DFT results

- CsAgH2 (C2/c): r²SCAN theoretical VBM–CBM gap 2.4 eV
- Na$_2$La$_2$O$_2$Br$_5$ (C2/m): r²SCAN magnetization M 0.0 μB/atom